AuLaSSe [Amm2], at 1 GPa / CHGNet 0.3.0 (machine-learned potential) / volume per atom: 23.2 A^3/atom
rhombohedral Co7Mo3Ti3 [R3m] / PET-OMAD-S (machine-learned potential) / volume per atom: 12.3 A^3/atom
tetragonal Ba4NaOSb3 [I4/mcm] / MACE-MPA-0+D3(BJ) (machine-learned potential) / arithmetic mean of the Voigt and Reuss shear moduli: 18.06 GPa / VRH Young's modulus: 45.01 GPa / C11: 50.72 GPa / C12: 13.33 GPa / C13: 21.20 GPa / C33: 54.28 GPa
FeNiB2 [Pmc21] / SevenNet-l3i5 (machine-learned potential) / ΔHf: -0.31 eV per atom